Computed values

bare Co(0001) slab, O atom (bonded to Mo, and to 3 Co of the surface) of intact adsorbed MoOCl4, surface concentration Γ = 1.19 nm⁻²; r2SCAN ΔSCF on r2SCAN+rVV10 geometries (remark: its lab check passed, but had no case like this; at best metastable, as a reacted form is lower); binding energy of the O 1s photoemission line (zero at the Fermi level, calibrated using one measured line): 530.43 eV
ZrO2:(Al,H) in the polar Pca2₁ phase, 3.12% cation-site Al and 1.56% anion-site H, stress-free boundary conditions, one quasirandom Zr31AlO63H simulation cell, whole-cell polarization switching that swaps polar and spacer layers; HSE06 on r2SCAN+rVV10 geometries; calculated energy gap (at the transition state): 5.57 eV
otherwise H-terminated Ge(001)-(2×1), reaction C3H7* → H* + C3H6(g) (β-hydride elimination; the group's β H atom goes to the Ge atom that bore the alkyl) at the two atoms of one dimer (Ge-C3H7 and Ge-H), surface supercell of 2.56 nm²; transition-state theory on HSE06-D3(BJ)//r2SCAN+rVV10 with a ωB97M-V cluster correction (remark: not checked against measurements); log10 of the rate constant in s⁻¹ at 300 °C: -16.3; log10 of the rate constant in s⁻¹ at 400 °C: -11.8; log10 of the rate constant in s⁻¹ at 500 °C: -8.5
Ir segregated to the coincidence interface between Mo(001) and TiN(001), solute coverage 1 atom per 0.79 nm², 8:9 coincidence cell, 45° rotation, TiN strained -0.7% and -0.7%; RPBE (remark: the same calculation in r2SCAN missed its lab check; an idealized interface, with no sites tried inside the TiN); Rice-Wang embrittlement energy per solute atom, signed negative for embrittlers and positive for cohesion enhancers, solute ending up on the TiN fracture surface: 4.69 eV
dititanium nitride (Ti2N) [P4_2/mnm, tetragonal], anti-rutile-type structure, in tension along [100], other stresses relaxed; r2SCAN; transverse strain along [010] at 30% tensile strain: -6.9 %; transverse strain along [010] at 32.5% tensile strain: -7.1 %; transverse strain along [010] at 35% tensile strain: -7.4 %; transverse strain along [010] at 37.5% tensile strain: -7.9 %
HfCp2NCl adsorbed on Hf/N-terminated HfN(100); optB88-vdW//rev-vdW-DF2 (remark: the same calculation in rev-vdW-DF2 missed its lab check); formation energy relative to Hf(s), CH4(g), HCl(g), NH3(g) and H2(g): 5.24 eV
gas-phase reaction [AlMe2I]2 → 2 AlMe2I; ωB97M-V//PBE0-D3(BJ); Gibbs free energy of reaction at 500 K and 1 bar: 14 kJ/mol; Gibbs free energy of reaction at 700 K and 1 bar: -25 kJ/mol
dissociation of adsorbed CH3CCH into adsorbed CH2CCH and H on Si/Ti-terminated C54 TiSi2(131) (a < b < c setting); optB88-vdW//rev-vdW-DF2 (remark: not checked against measurements); reaction energy with each species adsorbed separately: 0.22 eV
tetragonal PbZr0.5Ti0.5O3(001) thin film (space group P4mm) with silver (001) top and bottom electrodes shorted together, 16 cation planes thick, ending in (Zr,Ti)O2 below and PbO above, ordered alloy, fcc Ag strained to fit the film, single domain, polarized toward the top interface, planes counted from the interface that the polarization points away from; r2SCAN+rVV10 (remark: not checked against measurements); LDOS at EF (cation plane 7): 1.7e-06 per eV per cation; LDOS at EF (cation plane 8): 5.5e-08 per eV per cation; LDOS at EF (cation plane 9): 1.4e-06 per eV per cation; LDOS at EF (cation plane 10): 7.5e-07 per eV per cation; LDOS at EF (cation plane 11): 2.2e-05 per eV per cation; LDOS at EF (cation plane 12): 4.6e-05 per eV per cation
amorphous In-Zn oxide (In:Zn = 1:2), O atom (of a hydroxyl; neighbours Zn at 2.00 Å (which has 4 O), In at 2.17 Å (6 O), In at 2.24 Å (6 O); H at 1.020 Å; 1.02 Å from the defect) at interstitial H (charge +1; as a hydroxyl; nearest metals Zn at 2.3 Å, Zn at 2.4 Å, In at 2.4 Å, Zn at 2.4 Å and In at 2.8 Å); LAK with a full core hole on r2SCAN geometries (remark: such values missed their lab check; a learned potential made the glass); O K-edge absorption onset shift relative to the same atom without the defect: 1.89 eV; O K-edge absorption centroid shift relative to the same atom without the defect: 1.36 eV
Ti2AlN [P6_3/mmc, hexagonal], O_i migration, slowest axis ∥ [001]; PBEsol + harmonic transition-state theory on rescaled r2SCAN geometries and vibrations (remark: not checked against measurements; one saddle of the network is mostly a move of host atoms, with an assumed prefactor); log10 diffusivity (m²/s, T = 100 °C): -76.2; log10 diffusivity (m²/s, T = 400 °C): -44.6; log10 diffusivity (m²/s, T = 800 °C): -29.9; diffusion activation energy Q (from the slope of the Arrhenius plot at 400 °C): 5.25 eV; log10 of the diffusion pre-exponential factor D0 (m²/s) at 400 °C: -5.3
O-covered Ir(111) (0.25 ML, fcc sites, 2×2), surface Ir atom (bonded to 9 Ir, and to Cl of the adsorbate; 1.2 Å below the adsorbate-free surface's top heavy atom) beside intact adsorbed SiCl2, surface concentration Γ = 0.98 nm⁻²; r2SCAN ΔSCF on r2SCAN+rVV10 geometries (remark: its lab check passed, but had no case like this; a bond of the surface opens); binding energy of the Ir 4f7/2 photoemission line (zero at the Fermi level, calibrated using one measured line): 60.42 eV; ΔBE(Ir 4f7/2) vs. the substrate peak: -0.39 eV; Ir 4f7/2 CLS in the initial-state approximation, relative to the substrate peak: -0.42 eV; final-state term of ΔEB(Ir 4f7/2) relative to the substrate peak: 0.03 eV
BaF2 [Fm-3m], fluorite-type structure, in tension along [100], other stresses relaxed; r2SCAN (remark: past the first instability in r2SCAN); true tensile stress σ at ε = 32.5%: 24.4 GPa; true tensile stress σ at ε = 35%: 25.8 GPa; true tensile stress σ at ε = 37.5%: 27.0 GPa; true tensile stress σ at ε = 40%: 27.9 GPa; true tensile stress σ at ε = 42.5%: 28.6 GPa; true tensile stress σ at ε = 45%: 29.1 GPa
an O dangling bond (backed by one Si) with added CH3 near the interface of SiO2 on the polar faces of 4H-SiC, 3.3 Å into the amorphous SiO2 from interface 1, the Si face, (0001), of 4H-SiC against SiO2; HSE06 (remark: one site in one model); integrated spin density in charge state 0: 0.00 μB
amorphous ternary oxide containing indium and gallium in a mole ratio of 2 to 1, O atom (neighbours Ga at 1.95 Å (which has 5 O), In at 2.11 Å (5 O), Ga at 2.17 Å (4 O), In at 2.26 Å (6 O); 2.43 Å from the defect) at an O vacancy with one H 2.8 Å away (charge -1; as H on metal; the missing O was bonded to 2 In and 2 Ga; the metals nearest to the vacant site are In at 1.8 Å, Ga at 1.9 Å, In at 2.2 Å, Ga at 2.5 Å and Ga at 3.6 Å); r2SCAN ΔSCF (remark: not checked against measurements; a learned potential made the glass; metals trap two of the electrons, and in HSE06 such forms are almost never as stable as charge +1; includes a lasting rearrangement of the glass; without the cell's charged background, about 0.2 eV higher per unit of positive charge); core-electron binding energy shift ΔCEBE of O 1s from the O mean in the defect-free film: -0.19 eV
alpha-quartz silica [P3_221, trigonal], sodium–sulfur complex (Na_i–S_O), charge 0, spin 1/2, about C1 symmetry, nucleus: Si with 4 O at 1.59 to 1.62 Å, 3.14 Å from the atom with the most spin; DD-PBE0 on HSE06 geometries; local spin population from Voronoi analysis: 0.011 electrons